Simulation summary

ordered Ga0.4Al0.6As (I-4m2), ε_biax = +1.6% in the (001) plane by revPBE+D3(BJ) => atomic volume 23 A^3/atom
Ga4SeS3, sheet by DFT (LDA) (remark: doubtful) => ionisation energy 6.4 eV
CdCl2, isolated sheet, +3% in-plane uniaxial strain perpendicular to the shortest lattice vector by revTPSS => energy relative to the unstrained structure 2.491 meV/atom, 2D uniaxial stress σ (positive in tension) 0.703 N/m
SiO2 (Cc), external pressure of 6 GPa by DFT-PBEsol (remark: doubtful) => directionally averaged hole effective mass (harmonic mean) 3.040 mₑ
Li2W2O7 (P-1), under biaxial strain of +2% in the (001) plane, other dimensions fixed by DFT-PBEsol => energy relative to the unstrained structure 3.587 meV/atom, mean in-plane normal stress in the tension-positive convention 2.950 GPa
HfRhGe (P-62m), ε_biax = -3% in the (0001) plane by DFT-r2SCAN => strain component in the direction normal to (0001) 3.217 %
NbTiC2 (R-3m) by DFT-PBE => atomic volume 11 A^3/atom
ordered Ge0.75Si0.25 (P3m1), -1% uniaxial strain parallel to [0001] by DFT-PBE => energy relative to the unstrained structure 1.135 meV/atom, applied uniaxial stress (σ > 0 for tension) -1.574 GPa